r2SCAN+rVV10 predicts that Pb₃Se₂Br₂ in No. 12 has a volume of 33.0 Å³/atom.
r2SCAN+rVV10 predicts that C₈H₂₄N₄P₄ in No. 88 has an electron density of states mass of 0.64 m_e, an effective density of conduction states at 300 K of 1.3e+19 per cm³, a distance to the next conduction band of 0.69 eV, a hole mass of 5.0 m_e, a hole density of states mass of 5.8 m_e and an effective density of valence states at 300 K of 3.5e+20 per cm³.
r2SCAN predicts that BaPdZn2Ga in P4/mmm has a mean Bader basin volume (Ba) of 28.6 Å³, a mean Bader basin volume (Pd) of 22.4 Å³, a mean Bader basin volume (Zn) of 21.1 Å³ and a mean Bader basin volume (Ga) of 23.3 Å³.
r2SCAN gives CaIrZnSn in No. 12 a plasma frequency of 4.34 eV, a rms Fermi velocity of 5.69 ×10⁵ m/s, a resistivity times mean free path of 15.7 ×10⁻¹⁶ Ω m², a lowest plasma frequency of 2.73 eV, a highest plasma frequency of 5.12 eV and a resistivity times mean free path along best axis of 12.2 ×10⁻¹⁶ Ω m².
r2SCAN gives MgIn₂Sn₃ in No. 65 a colour CIELAB (L*) of 92, a colour CIELAB (a*) of 0.00, a colour CIELAB (b*) of 1 and a colour CIELAB (C*) of 1.
r2SCAN gives Ni₉IrZn₂ in No. 123 a log moment slope with log volume of 1.88 and a hydrostatic bulk modulus of 204 GPa.
r2SCAN predicts that the Mössbauer hyperfine parameters of 193Ir in La₂Ir₅Ge₃ in No. 72 has a mean isomer shift against Ir metal of 0.22 mm/s.
r2SCAN predicts that Sc6Rh2Pd in Fmmm has a nearest neighbours (Sc–Rh) of 2.78 Å and a nearest neighbours (Sc–Pd) of 2.81 Å.
r2SCAN gives BaHfCuAs₃ in No. 63 an interband ε2 (3 eV) of 12 and an interband ε2 (5 eV) of 8.5.
r2SCAN predicts that LaRuIr₂Ga₄ in No. 166 has a mean Bader basin volume (La) of 22.7 Å³, a mean Bader basin volume (Ru) of 15.6 Å³, a mean Bader basin volume (Ir) of 22.7 Å³ and a mean Bader basin volume (Ga) of 13.6 Å³.
r2SCAN gives RuRh₂IrGa₄ in No. 166 an interband ε2 (3 eV) of 11 and an interband ε2 (5 eV) of 5.3.
r2SCAN gives Y₂ScSi₂ in No. 127 a resistivity times mean free path along worst axis of 35.1 ×10⁻¹⁶ Ω m² and a spin polarisation of current of 19 %.
r2SCAN gives MnRh₃Ga₄ in No. 123 a mean Bader charge (Mn) of 0.30 e, a mean Bader charge (Rh) of -0.68 e and a mean Bader charge (Ga) of 0.44 e.
HSE06 gives KLaSiTe₄ in No. 4 a computed band gap of 1.96 eV.
r2SCAN gives YSc3Ni4 in R-3m a permittivity at 633 nm (ε1) of -1.5 and a permittivity at 633 nm (ε2) of 8.3.
r2SCAN+U shifted to the HSE06 gap predicts that KFeAs2O7 in P-1 has a refractive index at long wavelengths of 1.77, an electronic permittivity of 3.12, a refractive index at 589 nm of 1.80, a birefringence at long wavelengths of 0.023, a birefringence at 589 nm of 0.026 and a Abbe number of 28.